First-principles data

## cubic scandium tin nitride (Sc$_6$Sn$_2$N) (#225)
HSE12 results
mean density of states in a window of roughly ±0.2 eV centred on E$_F$: 0.768 states/eV per atom

## Ta11Ru (Immm), (001) surface, 20.6 Å film
HISS results
mean density of states in a window of roughly ±0.2 eV centred on E$_F$: 0.798 states/eV per atom

## Ta8Nb3 (C2/m), (110) surface, 13.3 Å film
GAM results
mean density of states in a window of roughly ±0.2 eV centred on E$_F$: 1.267 states/eV per atom

## monoclinic gold tin antimonide (Au$_3$Sn$_2$Sb) (#15), (010)-oriented surface, thickness t = 8.5 Å
HSE06 hybrid DFT results
mean density of states in a window of roughly ±0.2 eV centred on E$_F$: 0.352 states/eV per atom

## CaRuP (P4/nmm), (100) surface, 12.1 Å film
MS-PBEl results
mean density of states in a window of roughly ±0.2 eV centred on E$_F$: 0.637 states/eV per atom

## cubic intermetallic WRu$_2$Zn (110) (#225), thickness t = 4.3 Å
GGA-PBEsol results
mean density of states in a window of roughly ±0.2 eV centred on E$_F$: 0.901 states/eV per atom

## monoclinic intermetallic Zr$_2$Ti$_3$Ni$_2$ (110) (#12), thickness t = 14.3 Å
GGA-PBEsol results
mean density of states in a window of roughly ±0.2 eV centred on E$_F$: 1.263 states/eV per atom

## monoclinic C1 Ge6 Si1 (#8)
r2SCAN meta-GGA results
mean density of states in a window of roughly ±0.2 eV centred on E$_F$: 0.064 states/eV per atom

## LaGaAl3 (I4mm), (100) surface, 10.6 Å film
r2SCAN+rVV10+SOC results
remark: doubtful
mean density of states in a window of roughly ±0.2 eV centred on E$_F$: 0.481 states/eV per atom

## AgInSn (F-43m), (110) surface, 11.7 Å film
DFT-LDA results
mean density of states in a window of roughly ±0.2 eV centred on E$_F$: 0.491 states/eV per atom

## WNi4 (I4/m), (101) surface, 6.0 Å film
r2SCAN meta-GGA results
mean density of states in a window of roughly ±0.2 eV centred on E$_F$: 1.156 states/eV per atom

## MgScAu2 (Fm-3m), (110) surface, 11.7 Å film
r2SCAN+SOC results
remark: doubtful
mean density of states in a window of roughly ±0.2 eV centred on E$_F$: 0.525 states/eV per atom

## tetragonal intermetallic Ru$_3$CoAl$_4$ (100) (#139), thickness t = 6.2 Å
vdW-DF-cx results
mean density of states in a window of roughly ±0.2 eV centred on E$_F$: 0.911 states/eV per atom
near-E$_F$ spin polarization: -20.42 %
largest single-site spin moment (m$_{max}$): 0.990 μB

## rhombohedral C3 P1 Zr4 (11-20) (#166), thickness t = 6.7 Å
HSE06 hybrid DFT results
mean density of states in a window of roughly ±0.2 eV centred on E$_F$: 0.334 states/eV per atom

## Ti3Cu (P4/mmm)
SOGGA results
mean density of states in a window of roughly ±0.2 eV centred on E$_F$: 0.951 states/eV per atom
Fermi-surface average of v$_F$: 2.133 10⁵ m/s

## SrMg2Rh2 (P4/mbm), (100) surface, 3.9 Å film
r2SCAN meta-GGA results
mean density of states in a window of roughly ±0.2 eV centred on E$_F$: 0.336 states/eV per atom

## rhombohedral intermetallic Pd$_2$Ni$_2$Zn$_3$ (10-11) (#166), thickness t = 10.5 Å
HSEsol results
mean density of states in a window of roughly ±0.2 eV centred on E$_F$: 0.268 states/eV per atom

## tetragonal tin bismuth telluride (Sn$_4$BiTe$_5$) (#87), (110)-oriented surface, thickness t = 7.0 Å
r2SCAN meta-GGA results
mean density of states in a window of roughly ±0.2 eV centred on E$_F$: 0.350 states/eV per atom

## intermetallic Zn$_2$InAl$_2$, slab model of the (100) surface, thickness: approx. 10 Å, indexing: ordered cell, substitution: Sn for outermost In
GGA-PBEsol results
remark: doubtful
mean density of states in a window of roughly ±0.2 eV centred on E$_F$: 0.447 states/eV per atom

## orthorhombic lanthanum palladium gallium silicide (LaPdGa$_2$Si) (#44)
WC results
mean density of states in a window of roughly ±0.2 eV centred on E$_F$: 0.264 states/eV per atom

## monoclinic intermetallic Sr$_2$ZnAl$_3$ (010) (#8), thickness t = 9.4 Å
r2SCAN meta-GGA results
mean density of states in a window of roughly ±0.2 eV centred on E$_F$: 0.666 states/eV per atom

## hexagonal intermetallic La$_3$Co$_3$Bi (0001) (#176), thickness t = 4.2 Å
r2SCAN meta-GGA results
mean density of states in a window of roughly ±0.2 eV centred on E$_F$: 0.536 states/eV per atom
largest single-site spin moment (m$_{max}$): 0.000 μB

## cubic intermetallic HfCoNiGa (110) (#216), thickness t = 8.5 Å
r2SCAN meta-GGA results
mean density of states in a window of roughly ±0.2 eV centred on E$_F$: 0.447 states/eV per atom
largest single-site spin moment (m$_{max}$): 1.451 μB

## HfVS2Se2 (C2/m)
r2SCAN+D3(BJ) results
mean density of states in a window of roughly ±0.2 eV centred on E$_F$: 0.345 states/eV per atom
near-E$_F$ spin polarization: 73.78 %
largest single-site spin moment (m$_{max}$): 1.419 μB